Formula	Space group	System	Theory	Result
(1 0 0) tetragonal Ti2Pt2In surface	No. 127	t_film = 3.7 Å	HSE06 hybrid DFT	workfunction 4.14 eV
(1 0 0) tetragonal TiRuAgAl surface	No. 119	t_film = 5.6 Å	HSE06 hybrid DFT	workfunction 4.39 eV
(1 0 0) tetragonal Rh2PdSn surface	No. 139	t_film = 4.1 Å	r2SCAN+rVV10	workfunction 4.88 eV
Zr4GaSb	P4/mcc	neutral H interstitial, 24-atom cell, from the pure elements	r2SCAN meta-GGA	formation energy E_f -0.79 eV